Computed values

Mo(110)/m-HfO₂(010)/Mo(110) MIM stack, O vacancy (4.0 Å into the monoclinic HfO2(010) from the electrode's outer plane; nearest its centre are Hf at 2.1 Å, Hf at 2.2 Å and Hf at 2.3 Å) in a stack by PBEsol on r2SCAN geometries (remark: atoms' shifts narrowly missed their lab check; one small model of the interface) -> initial-state Hf 4f binding-energy shift caused by the defect (one atom 2.1 Å from the defect's centre) -0.18 eV, initial-state Hf 4f binding-energy shift caused by the defect (one atom 2.2 Å from the defect's centre) -0.25 eV, initial-state Hf 4f binding-energy shift caused by the defect (one atom 2.3 Å from the defect's centre) -0.21 eV, initial-state Hf 4f binding-energy shift caused by the defect (one atom 2.5 Å from the defect's centre) -0.15 eV, initial-state O 1s binding-energy shift caused by the defect (one atom 2.5 Å from the defect's centre) 0.07 eV, initial-state O 1s binding-energy shift caused by the defect (mean over 2 atoms 2.6 Å from the defect's centre, the lower in value of 2 sorts there) 0.07 eV
Hf₀.₅Zr₀.₅O₂ (orthorhombic, (100) orientation) on SiO₂ (amorphous), O vacancy (charge 0; 4.5 Å into the orthorhombic Hf0.5Zr0.5O2 from the interface; nearest its centre are Hf at 2.1 Å, Zr at 2.1 Å and Hf at 2.3 Å) in a stack by PBEsol on HSE06 geometries (remark: atoms' shifts narrowly missed their lab check; one small model of the interface; the alloy is an ordered stand-in) -> initial-state Hf 4f binding-energy shift caused by the defect (one atom 2.1 Å from the defect's centre) 0.12 eV, initial-state Zr 3d binding-energy shift caused by the defect (one atom 2.1 Å from the defect's centre) -0.24 eV, initial-state Hf 4f binding-energy shift caused by the defect (one atom 2.3 Å from the defect's centre) -0.13 eV, initial-state O 1s binding-energy shift caused by the defect (one atom 2.5 Å from the defect's centre) 0.13 eV, initial-state O 1s binding-energy shift caused by the defect (one atom 2.7 Å from the defect's centre) 0.12 eV, initial-state O 1s binding-energy shift caused by the defect (mean over 4 atoms 2.8 Å from the defect's centre, the lower in value of 2 sorts there) 0.06 eV